Relaxed structures from a DFT study of Ag on Zn's site next to a vacancy of O in ZnO (P63mc)

They can include metastable forms and reference structures, such as a clean host or a free molecule. Learned potentials proposed many of the starting structures, and made any amorphous part.

A periodic cell (AgO149Zn149, charge +2, net moment 1 μB), relaxed in DD-r2SCAN (23.1% exact exchange):
299
Lattice="16.1289 0 0 -8.0644 13.968 0 0 0 15.5288" pbc="T T T"
Zn -0.017 1.944 0.008
Zn 6.517 1.93 -0.001
Zn 4.862 4.692 0.002
Zn 6.431 7.411 0.002
Zn 9.651 7.359 -0.001
Zn -1.601 10.236 0.025
Zn 6.372 13.01 0.008
Zn 3.324 1.981 0.056
Zn 8.01 10.099 0.056
Zn -4.857 9.805 0.156
Zn -2.856 13.272 0.156
O 0.006 1.867 1.966
O 3.246 1.872 2.003
O 6.447 1.851 1.963
O 9.68 1.857 1.957
O 12.913 1.856 1.954
O -1.616 4.664 1.963
O 1.614 4.658 1.961
O 4.849 4.655 1.97
O 8.072 4.651 1.961
O 11.296 4.656 1.957
O 3.225 7.45 1.961
O 6.457 7.441 1.97
O -3.235 7.473 1.961
O -0.009 7.456 1.961
O 9.685 7.458 1.963
O -4.849 10.247 1.99
O 1.602 10.248 1.961
O 4.837 10.241 1.961
O 8.066 10.221 2.003
O -1.629 10.252 1.985
O -6.468 13.046 1.951
O -3.235 13.043 1.99
O -0.025 13.032 1.961
O 3.217 13.035 1.963
O 6.45 13.028 1.966
Zn 8.075 0.932 2.589
Zn 11.297 0.931 2.58
Zn 14.519 0.929 2.586
Zn 1.617 0.97 2.606
Zn -0.002 3.741 2.589
Zn 6.46 3.728 2.591
Zn 9.687 3.719 2.582
Zn 12.906 3.718 2.58
Zn 3.227 3.756 2.605
Zn -1.616 6.522 2.588
Zn 1.608 6.525 2.578
Zn 4.833 6.521 2.589
Zn 8.066 6.509 2.591
Zn 11.295 6.508 2.589
Zn 0.003 9.31 2.59
Zn 3.217 9.312 2.578
Zn 6.425 9.294 2.605
Zn -4.85 12.112 2.602
Zn 1.608 12.106 2.588
Zn 4.823 12.099 2.589
Zn 8.032 12.082 2.606
Zn 4.846 0.966 2.661
Zn -3.205 9.305 2.65
Zn 9.651 9.288 2.661
Zn -1.596 12.091 2.65
O 11.293 0.93 4.547
O 9.68 3.723 4.548
O 12.905 3.723 4.547
O 1.607 6.522 4.545
O 3.219 9.315 4.545
O 1.615 0.921 4.563
O 4.838 0.923 4.604
O 8.064 0.93 4.552
O 14.521 0.928 4.551
O 0 3.725 4.553
O 3.224 3.726 4.566
O 6.453 3.72 4.554
O -1.621 6.525 4.552
O 4.837 6.519 4.553
O 8.069 6.519 4.554
O 11.291 6.519 4.552
O -3.239 9.323 4.596
O -0.01 9.318 4.555
O 6.449 9.312 4.566
O 9.683 9.317 4.604
O -4.85 12.112 4.555
O -1.63 12.111 4.596
O 1.603 12.109 4.552
O 4.838 12.106 4.553
O 8.074 12.108 4.563
Zn -0.005 1.867 5.177
Zn 3.218 1.874 5.194
Zn 6.466 1.868 5.191
Zn 9.683 1.862 5.17
Zn 12.904 1.862 5.168
Zn -1.616 4.658 5.169
Zn 1.608 4.666 5.172
Zn 4.843 4.659 5.174
Zn 8.07 4.653 5.171
Zn 11.293 4.651 5.17
Zn -3.23 7.442 5.189
Zn 6.451 7.443 5.174
Zn 9.68 7.434 5.191
Zn -0.002 7.451 5.171
Zn 3.221 7.452 5.165
Zn -1.607 10.24 5.203
Zn 1.61 10.244 5.171
Zn 4.828 10.242 5.172
Zn 8.05 10.244 5.194
Zn -4.843 10.259 5.23
Zn -6.457 13.04 5.22
Zn -3.242 13.032 5.23
Zn 0.004 13.044 5.189
Zn 3.222 13.038 5.169
Zn 6.445 13.039 5.177
O -0.001 1.863 7.146
O 9.679 1.861 7.138
O 12.904 1.861 7.136
O -1.616 4.658 7.137
O 1.609 4.66 7.138
O 4.842 4.656 7.139
O 8.069 4.653 7.138
O 11.292 4.655 7.138
O 6.453 7.446 7.139
O -0.005 7.452 7.138
O 3.222 7.451 7.133
O 1.608 10.246 7.138
O 4.832 10.244 7.138
O 3.222 13.038 7.137
O 6.451 13.037 7.146
O 3.22 1.866 7.16
O 6.457 1.863 7.154
O 9.68 7.444 7.154
O -3.231 7.45 7.154
O -1.615 10.244 7.165
O 8.058 10.246 7.16
O -4.843 10.266 7.203
O -6.448 13.034 7.195
O -3.247 13.029 7.203
O -0.003 13.04 7.154
Zn 4.833 6.521 7.749
Zn 1.606 0.948 7.773
Zn 4.842 0.949 7.758
Zn 8.074 0.936 7.767
Zn 11.292 0.932 7.754
Zn 14.511 0.934 7.758
Zn -0.003 3.732 7.752
Zn 3.224 3.742 7.752
Zn 6.455 3.732 7.758
Zn 9.681 3.722 7.755
Zn 12.903 3.722 7.754
Zn -1.611 6.517 7.758
Zn 1.611 6.523 7.753
Zn 8.06 6.511 7.758
Zn 11.291 6.508 7.767
Zn -3.22 9.304 7.768
Zn 0.007 9.308 7.763
Zn 3.22 9.311 7.753
Zn 6.436 9.305 7.752
Zn 9.663 9.299 7.758
Zn -1.603 12.104 7.768
Zn 1.615 12.104 7.758
Zn 4.83 12.104 7.752
Zn 8.046 12.103 7.773
Zn -4.851 12.112 7.853
O 8.069 0.931 9.738
O 11.294 0.931 9.726
O 14.518 0.93 9.731
O 4.847 0.953 9.735
O 0 3.735 9.724
O 3.225 3.741 9.721
O 6.454 3.731 9.727
O 9.682 3.722 9.726
O 12.905 3.721 9.726
O -1.611 6.52 9.728
O 1.61 6.524 9.722
O 4.832 6.522 9.717
O 8.06 6.513 9.727
O 11.292 6.514 9.738
O -3.219 9.305 9.745
O -0.001 9.312 9.733
O 3.22 9.311 9.722
O 6.437 9.305 9.721
O 9.663 9.294 9.735
O -1.603 12.103 9.745
O 1.612 12.103 9.728
O 4.83 12.1 9.724
O 1.609 0.95 9.756
O 8.046 12.1 9.756
O -4.858 12.117 9.888
Zn -0.021 1.888 10.344
Zn 3.235 1.893 10.328
Zn 6.471 1.882 10.345
Zn 9.687 1.864 10.344
Zn 12.901 1.863 10.344
Zn 11.294 4.647 10.344
Zn -1.616 4.658 10.335
Zn 1.612 4.668 10.338
Zn 4.841 4.666 10.333
Zn 8.071 4.652 10.337
Zn -3.221 7.431 10.348
Zn 0.003 7.449 10.341
Zn 6.444 7.442 10.333
Zn 9.67 7.423 10.345
Zn 3.223 7.451 10.335
Zn -4.847 10.171 10.311
Zn -1.601 10.236 10.349
Zn 1.615 10.24 10.341
Zn 4.828 10.238 10.338
Zn 8.042 10.219 10.328
Zn 0.018 13.041 10.348
Zn 3.222 13.038 10.335
Zn 6.418 13.042 10.344
Zn -6.532 13.083 10.341
Zn -3.168 13.08 10.311
O -0.006 1.877 12.32
O 3.253 1.886 12.302
O 6.467 1.868 12.321
O 9.687 1.859 12.318
O 12.914 1.856 12.319
O 8.077 4.648 12.309
O 11.298 4.649 12.318
O -1.617 4.66 12.307
O 1.615 4.661 12.311
O 4.849 4.662 12.303
O 6.452 7.437 12.303
O 9.68 7.433 12.321
O -3.23 7.451 12.324
O -0.003 7.456 12.313
O 3.223 7.451 12.306
O -4.853 10.228 12.338
O -1.623 10.249 12.327
O 1.606 10.242 12.313
O 4.835 10.238 12.311
O 8.057 10.208 12.302
O -0.003 13.039 12.324
O 3.22 13.038 12.307
O 6.436 13.035 12.32
O -3.22 13.056 12.338
Zn -4.854 12.114 12.418
O -6.498 13.063 12.413
Zn 8.08 0.936 12.929
Zn 11.299 0.927 12.927
Zn 14.519 0.929 12.935
Zn 1.631 1.025 12.906
Zn 4.853 0.97 12.921
Zn 6.458 3.74 12.917
Zn 9.685 3.72 12.927
Zn 12.91 3.719 12.927
Zn -0.003 3.75 12.924
Zn 3.236 3.757 12.929
Zn -1.606 6.516 12.918
Zn 1.613 6.526 12.925
Zn 4.832 6.522 12.92
Zn 8.054 6.505 12.917
Zn 11.294 6.502 12.929
Zn -3.214 9.3 12.923
Zn 0.003 9.31 12.931
Zn 3.219 9.308 12.925
Zn 6.428 9.287 12.929
Zn 9.65 9.28 12.921
Zn 7.992 12.043 12.906
Zn -1.597 12.101 12.923
Zn 1.618 12.1 12.918
Zn 4.815 12.095 12.924
O 8.07 0.923 14.91
O 11.308 0.924 14.901
O 14.564 0.903 14.915
O 4.868 0.972 14.904
O 1.709 1.187 14.887
O 6.46 3.749 14.893
O 9.688 3.718 14.901
O 12.918 3.713 14.902
O -0.001 3.769 14.894
O 3.254 3.789 14.898
O -1.6 6.522 14.892
O 1.609 6.533 14.896
O 4.825 6.526 14.89
O 8.048 6.499 14.893
O 11.3 6.517 14.91
O -3.222 9.314 14.907
O -0.016 9.321 14.905
O 3.211 9.308 14.896
O 6.41 9.254 14.898
O 9.656 9.266 14.904
O 7.891 11.894 14.887
O -1.613 12.101 14.907
O 1.616 12.092 14.892
O 4.799 12.084 14.894
Ag -6.767 13.219 15.385
Zn 12.924 1.85 15.514
Zn 9.702 1.859 15.518
Zn 8.083 4.645 15.523
Zn 11.305 4.636 15.518
Zn -1.617 4.667 15.524
Zn 1.621 4.68 15.518
Zn -3.193 7.399 15.525
Zn 0.008 7.456 15.521
Zn 3.221 7.452 15.519
Zn 1.612 10.233 15.521
Zn 4.822 10.223 15.518
Zn 0.06 13.034 15.525
Zn 3.214 13.034 15.524

A periodic cell (AgO149Zn149, charge +1), relaxed in DD-r2SCAN (23.1% exact exchange):
299
Lattice="16.1289 0 0 -8.0644 13.968 0 0 0 15.5288" pbc="T T T"
Zn 3.218 1.912 0.015
Zn 6.481 1.92 0
Zn 4.84 4.677 0
Zn -3.199 7.406 -0.001
Zn 6.434 7.437 0
Zn 9.642 7.395 0
Zn -1.602 10.237 0.03
Zn 8.017 10.224 0.015
Zn 0.051 13.036 -0.001
Zn -4.868 9.866 0.154
Zn -2.913 13.25 0.154
O 0.011 1.857 1.961
O 3.237 1.865 1.981
O 6.442 1.851 1.966
O 9.673 1.86 1.963
O 12.906 1.861 1.958
O -1.616 4.659 1.963
O 1.613 4.657 1.958
O 4.844 4.656 1.969
O 8.067 4.654 1.965
O 11.289 4.66 1.963
O 6.454 7.444 1.969
O -3.228 7.462 1.964
O -0.006 7.453 1.965
O 3.224 7.45 1.962
O 9.682 7.463 1.966
O -4.827 10.232 2.005
O -1.617 10.246 1.99
O 1.607 10.246 1.965
O 4.837 10.242 1.958
O 8.067 10.232 1.981
O -3.21 13.032 2.005
O -0.012 13.032 1.964
O 3.222 13.038 1.963
O 6.462 13.029 1.961
O -6.409 13.012 2.159
Zn 1.616 0.927 2.599
Zn 8.068 0.932 2.589
Zn 11.294 0.932 2.578
Zn 14.523 0.927 2.569
Zn 4.829 0.961 2.646
Zn 0.001 3.72 2.571
Zn 3.223 3.737 2.586
Zn 6.453 3.727 2.588
Zn 9.681 3.722 2.584
Zn 12.904 3.72 2.578
Zn -1.61 6.512 2.587
Zn 1.612 6.517 2.578
Zn 4.835 6.52 2.584
Zn 8.063 6.516 2.588
Zn 11.291 6.515 2.589
Zn 0.012 9.305 2.596
Zn 3.226 9.313 2.578
Zn 6.439 9.308 2.586
Zn 9.646 9.305 2.646
Zn 1.619 12.106 2.587
Zn 4.843 12.107 2.571
Zn 8.069 12.104 2.599
Zn -3.194 9.293 2.652
Zn -4.815 12.092 2.672
Zn -1.581 12.087 2.652
O 11.287 0.932 4.547
O 14.513 0.932 4.542
O -0.002 3.729 4.543
O 12.901 3.727 4.547
O 1.61 6.521 4.547
O 3.222 9.313 4.547
O 4.834 12.105 4.543
O 1.618 0.938 4.584
O 4.844 0.923 4.596
O 8.064 0.929 4.556
O 3.229 3.728 4.554
O 6.454 3.722 4.554
O 9.677 3.725 4.552
O -1.616 6.522 4.554
O 4.837 6.519 4.552
O 8.068 6.518 4.554
O 11.292 6.519 4.556
O -3.224 9.309 4.601
O -0.003 9.313 4.562
O 6.45 9.307 4.554
O 9.686 9.311 4.596
O -4.807 12.087 4.63
O -1.61 12.105 4.601
O 1.608 12.106 4.554
O 8.061 12.097 4.584
Zn -0.007 1.867 5.16
Zn 3.223 1.875 5.185
Zn 6.464 1.868 5.188
Zn 9.681 1.863 5.172
Zn 12.902 1.863 5.159
Zn -1.614 4.654 5.164
Zn 1.61 4.658 5.161
Zn 4.841 4.659 5.17
Zn 8.066 4.655 5.173
Zn 11.291 4.652 5.172
Zn -3.225 7.433 5.194
Zn 0.001 7.446 5.175
Zn 6.45 7.446 5.17
Zn 9.678 7.435 5.188
Zn 3.223 7.451 5.166
Zn -4.835 10.232 5.242
Zn -1.602 10.237 5.209
Zn 1.616 10.244 5.175
Zn 4.835 10.244 5.161
Zn 8.052 10.24 5.185
Zn -6.449 13.035 5.171
Zn -3.215 13.039 5.242
Zn 0.015 13.044 5.194
Zn 3.227 13.038 5.164
Zn 6.444 13.04 5.16
O -0.009 1.869 7.132
O 9.676 1.863 7.142
O 12.896 1.866 7.13
O -1.618 4.659 7.134
O 1.61 4.661 7.131
O 4.842 4.658 7.138
O 8.066 4.655 7.142
O 11.289 4.656 7.142
O -0.003 7.45 7.144
O 6.451 7.445 7.138
O 3.223 7.451 7.136
O 1.611 10.245 7.144
O 4.833 10.243 7.131
O 3.22 13.04 7.134
O 6.441 13.041 7.132
O 3.231 1.872 7.153
O 6.46 1.866 7.154
O -3.228 7.445 7.16
O 9.678 7.44 7.154
O -4.837 10.245 7.213
O -1.609 10.241 7.173
O 8.058 10.234 7.153
O -6.443 13.032 7.166
O -3.226 13.034 7.213
O 0.003 13.04 7.16
Zn 1.605 0.945 7.731
Zn 14.508 0.936 7.741
Zn -0.003 3.732 7.745
Zn 4.831 12.104 7.745
Zn 8.048 12.105 7.731
Zn 8.072 0.936 7.773
Zn 11.291 0.932 7.754
Zn 4.843 0.952 7.764
Zn 3.223 3.741 7.752
Zn 6.452 3.733 7.761
Zn 9.678 3.724 7.759
Zn 12.903 3.723 7.754
Zn -1.608 6.512 7.765
Zn 1.613 6.519 7.755
Zn 4.834 6.521 7.753
Zn 8.057 6.514 7.761
Zn 11.289 6.509 7.773
Zn -3.213 9.298 7.78
Zn 0.012 9.305 7.77
Zn 3.225 9.311 7.755
Zn 6.436 9.306 7.752
Zn 9.661 9.297 7.764
Zn -4.846 12.11 7.814
Zn -1.594 12.101 7.78
Zn 1.62 12.105 7.765
O 8.065 0.933 9.744
O 11.288 0.932 9.726
O 14.508 0.936 9.71
O 1.605 0.956 9.708
O 4.845 0.951 9.738
O -0.003 3.739 9.714
O 3.222 3.741 9.72
O 6.45 3.732 9.731
O 9.677 3.725 9.731
O 12.901 3.726 9.726
O -1.612 6.518 9.736
O 1.611 6.522 9.726
O 4.833 6.521 9.722
O 8.057 6.516 9.731
O 11.289 6.517 9.744
O 0.002 9.31 9.741
O 3.222 9.312 9.726
O 6.435 9.307 9.72
O 9.663 9.296 9.738
O 1.614 12.104 9.736
O 4.825 12.101 9.714
O 8.039 12.1 9.708
O -3.214 9.301 9.756
O -4.846 12.109 9.838
O -1.598 12.101 9.756
Zn -0.02 1.881 10.322
Zn 3.219 1.885 10.322
Zn 9.684 1.865 10.35
Zn 12.901 1.864 10.343
Zn 11.291 4.649 10.35
Zn -1.615 4.652 10.344
Zn 1.607 4.662 10.344
Zn 4.834 4.664 10.341
Zn 8.065 4.655 10.343
Zn 0.004 7.446 10.349
Zn 6.442 7.449 10.341
Zn 3.223 7.451 10.342
Zn -4.846 10.185 10.307
Zn 1.618 10.242 10.349
Zn 4.831 10.245 10.344
Zn 8.042 10.238 10.322
Zn 3.228 13.04 10.344
Zn 6.426 13.045 10.322
Zn -6.524 13.078 10.281
Zn -3.179 13.072 10.307
Zn 6.463 1.88 10.353
Zn -3.222 7.429 10.359
Zn 9.667 7.431 10.353
Zn -1.6 10.235 10.36
Zn 0.019 13.043 10.359
O -0.022 1.875 12.285
O 3.234 1.875 12.287
O 6.454 1.866 12.327
O 9.676 1.862 12.322
O 12.898 1.865 12.313
O -1.618 4.658 12.314
O 1.607 4.657 12.314
O 4.837 4.661 12.311
O 8.067 4.654 12.315
O 11.29 4.657 12.322
O 6.446 7.449 12.311
O 9.675 7.445 12.327
O -3.23 7.452 12.335
O -0.003 7.454 12.321
O 3.22 7.452 12.313
O -4.848 10.236 12.335
O -1.62 10.247 12.337
O 1.608 10.243 12.321
O 4.835 10.247 12.314
O 8.057 10.229 12.287
O -3.225 13.048 12.335
O -0.004 13.039 12.335
O 3.222 13.04 12.314
O 6.429 13.049 12.285
O -6.497 13.063 12.291
Zn -4.873 12.125 12.446
Zn 8.069 0.938 12.938
Zn 11.293 0.931 12.933
Zn 14.514 0.932 12.929
Zn 1.6 0.98 12.91
Zn 4.829 0.966 12.919
Zn -0.005 3.724 12.936
Zn 3.222 3.734 12.932
Zn 6.448 3.739 12.924
Zn 9.678 3.724 12.933
Zn 12.904 3.721 12.933
Zn -1.607 6.511 12.929
Zn 1.613 6.518 12.932
Zn 4.832 6.522 12.929
Zn 8.05 6.514 12.924
Zn 11.286 6.511 12.938
Zn -3.219 9.305 12.931
Zn 0.005 9.309 12.94
Zn 3.226 9.312 12.932
Zn 6.442 9.311 12.932
Zn 9.642 9.303 12.919
Zn -1.604 12.103 12.931
Zn 1.622 12.103 12.929
Zn 4.837 12.11 12.936
Zn 8.015 12.092 12.91
O 1.653 1.073 14.831
O 7.962 12 14.831
O 8.053 0.926 14.916
O 11.289 0.932 14.904
O 14.524 0.926 14.9
O 4.843 0.96 14.901
O -0.005 3.73 14.903
O 6.452 3.745 14.898
O 9.677 3.725 14.906
O 12.901 3.725 14.904
O 3.242 3.759 14.9
O -1.603 6.516 14.902
O 1.61 6.523 14.902
O 4.829 6.524 14.898
O 8.046 6.508 14.898
O 11.289 6.53 14.916
O -3.231 9.324 14.916
O -0.013 9.319 14.913
O 3.22 9.312 14.902
O 6.429 9.28 14.9
O 9.655 9.294 14.901
O -1.626 12.103 14.916
O 1.62 12.098 14.902
O 4.831 12.107 14.903
Zn 0.019 1.849 15.514
Zn 9.685 1.863 15.522
Zn 12.914 1.856 15.516
Zn -1.61 4.645 15.522
Zn 11.293 4.649 15.522
Zn 1.609 4.657 15.513
Zn 8.069 4.653 15.526
Zn 0.008 7.449 15.525
Zn 3.222 7.452 15.52
Zn 1.617 10.236 15.525
Zn 4.836 10.246 15.513
Ag -6.21 12.897 15.458
Zn 3.237 13.039 15.522
Zn 6.473 13.027 15.514

A periodic cell (AgO149Zn149, charge -1), relaxed in DD-r2SCAN (23.1% exact exchange):
299
Lattice="16.1289 0 0 -8.0644 13.968 0 0 0 15.5288" pbc="T T T"
O -0.004 1.856 1.965
O 3.227 1.854 1.962
O 6.453 1.86 1.968
O 9.676 1.863 1.971
O 12.9 1.862 1.969
O 1.611 4.638 1.959
O -1.619 4.657 1.952
O 4.843 4.653 1.962
O 8.066 4.656 1.968
O 11.287 4.657 1.97
O -3.235 7.453 1.96
O -0.021 7.461 1.977
O 3.24 7.459 1.959
O 6.459 7.452 1.962
O 9.677 7.451 1.969
O -4.842 10.245 1.971
O -1.62 10.249 1.96
O 1.609 10.248 1.952
O 4.842 10.249 1.965
O 8.065 10.245 1.968
O -6.453 13.035 1.968
O -3.228 13.035 1.969
O -0.003 13.038 1.97
O 3.224 13.039 1.969
O 6.452 13.036 1.971
Zn 1.614 6.517 2.519
Zn 1.612 0.933 2.578
Zn 4.838 0.931 2.582
Zn 8.064 0.93 2.586
Zn 11.289 0.931 2.586
Zn 14.514 0.932 2.583
Zn -0.003 3.727 2.565
Zn 3.223 3.724 2.566
Zn 6.451 3.725 2.579
Zn 9.677 3.725 2.586
Zn 12.905 3.727 2.578
Zn -1.621 6.517 2.573
Zn 4.838 6.521 2.566
Zn 8.064 6.519 2.582
Zn 11.29 6.52 2.584
Zn -3.225 9.311 2.58
Zn -0.003 9.319 2.573
Zn 3.222 9.313 2.565
Zn 6.449 9.312 2.578
Zn 9.675 9.312 2.586
Zn -4.84 12.107 2.586
Zn -1.615 12.104 2.584
Zn 1.612 12.102 2.578
Zn 4.837 12.107 2.583
Zn 8.064 12.106 2.585
O -0.007 3.723 4.542
O 3.228 3.721 4.542
O -1.622 6.517 4.545
O 1.613 6.518 4.511
O 4.843 6.518 4.542
O -0.003 9.32 4.545
O 3.224 9.318 4.542
O 1.612 0.929 4.551
O 4.839 0.929 4.555
O 8.064 0.93 4.559
O 11.289 0.931 4.559
O 14.513 0.93 4.556
O 6.455 3.722 4.552
O 9.678 3.725 4.559
O 12.901 3.724 4.552
O 8.067 6.518 4.555
O 11.29 6.52 4.557
O -3.227 9.312 4.555
O 6.452 9.313 4.551
O 9.676 9.312 4.559
O -4.84 12.106 4.559
O -1.615 12.105 4.558
O 1.612 12.107 4.552
O 4.838 12.108 4.556
O 8.064 12.106 4.558
Zn 1.612 4.663 5.14
Zn 0.004 7.447 5.134
Zn 3.219 7.447 5.14
Zn 0 1.866 5.165
Zn 3.224 1.864 5.166
Zn 6.45 1.863 5.173
Zn 9.677 1.862 5.176
Zn 12.903 1.865 5.174
Zn -1.612 4.659 5.167
Zn 4.837 4.657 5.157
Zn 8.063 4.657 5.173
Zn 11.292 4.657 5.174
Zn -3.223 7.449 5.176
Zn 6.449 7.449 5.166
Zn 9.677 7.449 5.176
Zn -4.838 10.242 5.175
Zn -1.612 10.24 5.176
Zn 1.611 10.241 5.167
Zn 4.835 10.241 5.165
Zn 8.062 10.243 5.175
Zn -6.453 13.039 5.175
Zn -3.226 13.037 5.176
Zn 0 13.034 5.174
Zn 3.224 13.035 5.174
Zn 6.45 13.037 5.175
O 0 1.862 7.136
O 3.226 1.86 7.136
O 6.451 1.862 7.144
O 9.677 1.862 7.147
O 12.902 1.865 7.145
O -1.614 4.663 7.137
O 1.612 4.657 7.111
O 4.841 4.655 7.127
O 8.065 4.657 7.144
O 11.291 4.657 7.145
O -3.221 7.449 7.147
O -0.001 7.45 7.102
O 3.224 7.449 7.111
O 9.679 7.449 7.148
O 6.453 7.45 7.136
O -4.838 10.243 7.147
O -1.61 10.239 7.147
O 1.606 10.24 7.137
O 4.839 10.243 7.136
O 8.063 10.243 7.147
O -6.452 13.037 7.147
O -3.224 13.035 7.148
O 0 13.035 7.145
O 3.223 13.036 7.145
O 6.45 13.037 7.146
Zn 0.005 3.732 7.749
Zn 3.22 3.731 7.746
Zn 1.606 6.522 7.743
Zn 4.83 6.519 7.746
Zn 3.222 9.304 7.749
Zn 1.612 0.936 7.763
Zn 4.835 0.933 7.765
Zn 8.063 0.93 7.763
Zn 11.292 0.93 7.765
Zn 14.518 0.935 7.763
Zn 6.446 3.727 7.76
Zn 9.678 3.726 7.763
Zn 12.91 3.73 7.764
Zn -1.593 6.527 7.767
Zn 8.061 6.52 7.765
Zn 11.296 6.519 7.765
Zn -3.223 9.31 7.766
Zn 0.003 9.29 7.767
Zn 6.446 9.31 7.763
Zn 9.677 9.312 7.765
Zn -4.839 12.106 7.765
Zn -1.611 12.1 7.766
Zn 1.611 12.097 7.764
Zn 4.836 12.102 7.763
Zn 8.063 12.106 7.765
O 1.613 0.935 9.733
O 4.837 0.929 9.734
O 8.064 0.929 9.734
O 11.291 0.93 9.736
O 14.516 0.932 9.732
O -0.006 3.726 9.71
O 3.228 3.726 9.708
O 6.452 3.724 9.729
O 9.679 3.726 9.734
O 12.91 3.732 9.734
O -1.585 6.536 9.733
O 1.595 6.528 9.693
O 4.838 6.515 9.708
O 8.065 6.521 9.734
O 11.299 6.522 9.736
O -3.226 9.312 9.736
O -0.002 9.279 9.733
O 3.221 9.316 9.71
O 6.448 9.31 9.733
O 9.676 9.312 9.736
O -4.84 12.106 9.736
O -1.612 12.096 9.736
O 1.61 12.096 9.734
O 4.837 12.105 9.732
O 8.064 12.105 9.736
Zn 4.83 4.661 10.347
Zn 0.001 1.877 10.353
Zn 3.224 1.878 10.356
Zn 6.449 1.864 10.351
Zn 9.677 1.862 10.352
Zn 12.906 1.868 10.353
Zn -1.599 4.67 10.355
Zn 1.612 4.674 10.355
Zn 8.062 4.657 10.351
Zn 11.295 4.657 10.352
Zn -3.207 7.446 10.354
Zn 3.21 7.441 10.355
Zn 6.437 7.443 10.356
Zn 9.68 7.447 10.354
Zn -4.837 10.242 10.354
Zn -1.601 10.228 10.354
Zn 1.607 10.223 10.355
Zn 4.826 10.234 10.353
Zn 8.059 10.24 10.353
Zn -6.452 13.043 10.353
Zn -3.223 13.035 10.354
Zn 0.001 13.032 10.352
Zn 3.222 13.031 10.353
Zn 6.448 13.038 10.352
Zn 0.011 7.443 10.492
O -0.014 1.853 12.32
O 3.237 1.856 12.322
O 6.456 1.859 12.321
O 9.676 1.863 12.322
O 12.898 1.87 12.323
O 1.604 4.576 12.279
O 4.849 4.65 12.313
O -1.622 4.686 12.323
O 8.069 4.653 12.321
O 11.288 4.656 12.321
O -3.186 7.438 12.325
O 6.463 7.442 12.322
O 9.696 7.446 12.324
O 3.29 7.497 12.279
O -4.83 10.238 12.324
O -1.583 10.214 12.325
O 1.583 10.235 12.323
O 8.065 10.241 12.324
O 4.839 10.259 12.32
O -6.449 13.037 12.324
O -3.213 13.022 12.324
O -0.001 13.038 12.321
O 3.216 13.037 12.323
O 6.449 13.038 12.322
Ag 1.081 6.825 12.746
Zn 1.613 0.946 12.929
Zn 4.841 0.925 12.935
Zn 8.065 0.928 12.94
Zn 11.289 0.931 12.938
Zn 14.51 0.934 12.939
Zn 0.004 3.742 12.927
Zn 6.448 3.726 12.936
Zn 9.68 3.726 12.94
Zn 12.914 3.743 12.937
Zn 3.205 3.756 12.927
Zn 4.801 6.52 12.927
Zn 8.071 6.519 12.935
Zn 11.322 6.519 12.936
Zn -1.477 6.596 12.888
Zn 0.001 9.155 12.888
Zn -3.211 9.303 12.935
Zn 3.212 9.3 12.927
Zn 6.438 9.304 12.929
Zn 9.68 9.309 12.937
Zn -4.836 12.105 12.937
Zn -1.598 12.078 12.936
Zn 1.603 12.087 12.937
Zn 4.834 12.109 12.939
Zn 8.063 12.106 12.935
O 1.611 0.928 14.905
O 4.842 0.926 14.909
O 8.065 0.931 14.912
O 11.289 0.932 14.911
O 14.511 0.928 14.912
O -0.01 3.714 14.905
O 3.233 3.715 14.906
O 6.455 3.722 14.91
O 9.677 3.724 14.912
O 12.898 3.724 14.91
O -1.627 6.526 14.885
O 4.85 6.517 14.906
O 8.07 6.518 14.909
O 11.287 6.518 14.908
O -3.235 9.317 14.907
O -0.014 9.32 14.885
O 3.229 9.326 14.905
O 6.453 9.315 14.905
O 9.676 9.313 14.91
O -4.841 12.106 14.91
O -1.615 12.108 14.908
O 1.611 12.11 14.91
O 4.839 12.111 14.912
O 8.063 12.106 14.909
O 1.602 6.524 15.024
Zn -0.002 1.864 15.518
Zn 3.225 1.863 15.515
Zn 6.45 1.862 15.523
Zn 9.677 1.862 15.527
Zn 12.902 1.866 15.524
Zn -1.609 4.671 15.499
Zn 1.612 4.668 15.484
Zn 4.833 4.659 15.514
Zn 8.063 4.657 15.523
Zn 11.291 4.658 15.524
Zn -3.223 7.449 15.511
Zn 3.214 7.444 15.484
Zn 6.451 7.45 15.514
Zn -0.006 7.453 15.52
Zn 9.679 7.45 15.524
Zn -4.841 10.244 15.526
Zn -1.612 10.241 15.511
Zn 1.602 10.232 15.499
Zn 4.836 10.243 15.518
Zn 8.062 10.243 15.522
Zn -6.453 13.039 15.522
Zn -3.226 13.035 15.524
Zn -0.002 13.035 15.524
Zn 3.222 13.035 15.524
Zn 6.451 13.037 15.526
